First-principles data

Formula; Space group; Method; Formation energy [eV/atom]
yttrium molybdenum gallium carbide Y4Mo2Ga3C3; C2/c; r2SCAN; -0.55
Mg4RuIrSn2; P-6m2; r2SCAN; -0.31
BiPS4 (bismuth tetrathiophosphate); Ibca; r²SCAN+rVV10; -0.39
cerium copper selenide CeCu2Se3; P2_1/m; r²SCAN+rVV10; -0.94